Calculated properties

NaLiO2 (Cm) by TPSS (remark: doubtful: it includes the strain energy of another functional's geometry) -> mixing enthalpy with respect to C2/m LiO and C2/m NaO 6.883 meV per atom